compound, system, functional, QTAIM charge of Mn [e], atomic moment of manganese by Hirshfeld analysis [μB], total spin moment of the cell [μB], shortest manganese–nitrogen distance [angstrom]
single Mn adatom on free-standing monolayer h-BN with one B monovacancy under 6% biaxial tensile strain, at its adsorption site, r²SCAN+rVV10, 1.51, 3.65, 4, 1.84